{"formula": "Cr2S2Cl", "sg": "Pnma, orthorhombic", "xc": "r²SCAN", "largest atomic moment [μB]": 3.27, "magnetisation [T]": 0.87, "size of the spin polarisation at Fermi level [%]": 100, "lead of parallel spins over the best other order [meV per magnetic atom]": 7}
{"formula": "RbNaNi2F6", "sg": "P4/mmm, tetragonal", "xc": "r2SCAN+rVV10", "largest atomic moment [μB]": 1.66, "magnetisation [T]": 0.00, "lead of parallel spins over the best other order [meV per magnetic atom]": -120}